Task: estimate the transition-state theory on r2SCAN+rVV10 (no better than guessing on published processes) result for the initial uptake of MoCl5 with no inhibitor on clean Mo(110) versus hydroxylated monoclinic ZrO2(-111) with bridging OH at 4.5 per nm² (partial pressure of the precursor: 10 Pa) (remark: this method missed its lab check on sticking probabilities; first steps on ideal surfaces, not a film's selectivity; this approach missed its lab check on selectivity; uptake on Mo(110) may be too high; uptake on ZrO2 may be too high).
Answer: log10 of the uptake rate on Mo(110) over that on ZrO2 (250 °C) 0.0, log10 of the uptake rate on Mo(110) over that on ZrO2 (400 °C) 0.0 and log10 of the uptake rate on Mo(110) over that on ZrO2 (550 °C) 0.0